WV3SeTe7 (R3m), neutral tungsten-on-tellurium antisite defect (W(Te)) (site 6 of 7), pure-element reservoirs, 36-atom supercell / PET-OMat-S (machine-learned potential) (remark: doubtful: it includes the strain energy of another functional's geometry) / formation enthalpy: 3.57 eV